* As vacancy with added Cl near the interface of Al2O3 on In0.5Ga0.5As(001) terminated by arsenic, distance from interface 1 1.1 Å, within In0.5Ga0.5As, upper (001) face ending in As and adjoining Al2O3: HISS (remark: one site in one model; shallow levels aren't counted) stable charge state across the In0.5Ga0.5As band gap 2 e